Calculated properties

clean (001)-oriented monoclinic HfO2 surface, intact adsorbed TiCl4, adsorption density 0.95 nm⁻² by r²SCAN on r²SCAN+rVV10 geometries (remark: the surface is metastable, as it has a lower form; at best metastable, as a reacted form is lower) => vacuum-level shift upon adsorption (vs. the adsorbate-free surface) 0.22 eV
amorphous SiO2 bearing 4.1 OH groups per square nanometer, adsorbed product of the step O-H* + O-GeCl3* → (O)2GeCl2* + HCl (earlier: GeCl4 binds at O-H and loses Cl as HCl), adsorption density 0.69 nm⁻² by r²SCAN on r²SCAN+rVV10 geometries (remark: one small patch, and a learned potential made the glass; the surface is metastable, as it has a lower form; the product may have lower forms) => vacuum-level shift upon adsorption (vs. the adsorbate-free surface) 0.09 eV